First-principles data

PET-MAD-S 1.6 (machine-learned potential) run on diamond cubic Si finished: energy per atom referenced to the P43212 structure = -245.6 meV/atom